PBEsol, at 300 K with vibrations run on Sr3TbHg3Tl (R-3m) finished: atomic volume at room temperature with phonon contributions (PBEsol) = 29.44 Å³ per atom
HSE06 run on CaLaO(BO3) (Pnma) finished: calculated Eg = 5.49 eV
r2SCAN+rVV10 run on tetragonal lithium mercury tin selenide (Li2HgSnSe4) (I-42m, #121) finished: density = 5.23 g/cm³, energy relative to competing phases = -12 meV/atom, cohesive energy Ec = 3.07 eV/atom [experiment: Li2HgSnSe4 (Pmn21): density 5.219 g/cm³ (single crystal, calculated from X-ray cell)]
r2SCAN run on tetragonal ThRuSn intermetallic (P4/nmm, #129) finished: density = 10.25 g/cm³, energy relative to competing phases = 85 meV/atom, cohesive energy Ec = 5.76 eV/atom, electronic density of states at the Fermi level N(EF) = 0.33 per eV per atom
r2SCANh run on Li2PtH6 (Fm-3m) finished: ΔEf = -0.45 eV/atom
HSE06 run on trigonal Br4CdLu2O2 (P-3m1, #164) finished: calculated Eg = 4.45 eV
PBEsol, Reuss's bound at 300 K run on Sc4Ru7Ge6 (Im-3m) finished: BR (300 K, PBEsol) = 172.4 GPa
r2SCAN+rVV10 run on trigonal P6Te2Zr7 (P-3m1, #164) finished: ΔEf = -1.45 eV/atom
r2SCAN+rVV10, from the optical spectrum run on YSiCl (P-3m1) finished: conduction-electron plasma energy = 4.02 eV
r2SCAN run on Sm2VO4(PO4) (I-4m2) finished: shear modulus = 49 GPa, tensile modulus = 132 GPa
r2SCAN, from the optical spectrum run on tetragonal NaSrHg2 intermetallic (P4/nmm, #129) finished: conduction-electron plasma energy = 4.14 eV
r2SCAN run on rhombohedral titanium vanadium carbide (TiVC) (R3m, #160) finished: maximum magnetic moment on an individual atom = 0.39 Bohr magnetons, saturation magnetization = 0.00 T, magnitude of the spin polarization at the Fermi level = 0.0 %, energy of the lowest non-ferromagnetic order relative to the ferromagnetic state = -13 meV per magnetic atom
r2SCAN run on tetragonal ruthenium tin boride (Ru4SnB2) (I4/mcm, #140) finished: density = 9.46 g/cm³, cohesive energy Ec = 5.87 eV/atom, electronic density of states at the Fermi level N(EF) = 0.751 per eV per atom
HSE06 run on monoclinic yttrium titanium tantalum oxide (YTiTaO6) (P21/c, #14) finished: calculated Eg = 4.86 eV
HSE06 run on hexagonal ordered In0.5Ga0.5Se0.5S0.5 (P63mc, #186) finished: calculated Eg = 1.59 eV
DD-RSH-CAM with spin-orbit coupling run on Zn2(BO3)(OH) (P21) finished: calculated difference between the lowest direct and fundamental band gaps (E_dir − Eg) in DD-RSH-CAM = 0.19 eV
r2SCAN+rVV10 run on monoclinic bismuth aluminum chloride (BiAlCl6) (P21/c, #14) finished: highest Γ-point phonon frequency without LO–TO splitting = 533 cm⁻¹, frequency of the most intense Raman mode in the 120–400 cm⁻¹ range = 331 cm⁻¹, absolute Raman efficiency of the dominant line in the 120–400 cm⁻¹ window = 234.7 10⁻⁹ per cm and steradian, total Raman scattering efficiency in the 120–400 cm⁻¹ range (excluding LO modes) = 510.8 10⁻⁹ per cm and steradian, Raman area ratio A_peak/A_total (strongest peak within 120–400 cm⁻¹ over full spectrum) = 27 %
r2SCAN run on tetragonal ScGa3Al2 intermetallic (P4mm, #99) finished: ⟨ε2^inter⟩ (λ = 800–2500 nm) = 73.7, volume-normalized absorption cross-section of a small spherical particle in water, averaged over λ = 700–1350 nm = 2.3 μm² per μm³, volume-normalized absorption cross-section of a small spherical particle in water, averaged over λ = 400–700 nm = 7.0 μm² per μm³
r2SCAN run on trigonal Ba2F2O (P-3m1, #164) finished: total magnetic moment per atom = 0.00 μB per atom
r2SCAN run on orthorhombic lithium platinum hydride (Li2PtH3) (Immm, #71) finished: ΔEf = -0.49 eV/atom
r2SCAN+rVV10 run on orthorhombic indium oxide bromide (InOBr) (Pmmn, #59) finished: electron density-of-states effective mass = 0.284 m_0, minimum directional electron effective mass = 0.249 m_0, m*e along the heaviest axis = 0.315 m_0, vertical energy gap from the conduction band edge to the next band up = 2.63 eV, valence-band DOS effective mass = 5.109 m_0, minimum eigenvalue of the hole effective-mass tensor = 0.577 m_0
G0W0 from r2SCAN run on LiSrP (P63/mmc), start: r²SCAN finished: min. Eg^dir (G0W0, r2SCAN start) = 2.61 eV, direct QP gap minus fundamental QP gap (G_0W_0 from r2SCAN) = 0.09 eV
r2SCAN run on tetragonal yttrium indium germanide (Y2InGe2) (P4/mbm, #127) finished: width of the photon-energy interval showing hyperbolic behaviour = 0.00 eV, L* = 77, lowest principal plasma energy = 3.44 eV
HSE06 run on hexagonal potassium aluminium tetrafluoride (KAlF4) (P-62m, #189) finished: calculated Eg = 9.31 eV